formula; symmetry; system; functional; work function [eV]
HfTaTi₂Se₈; #12; 2D sheet, 1 layer; rev-vdW-DF2; 5.21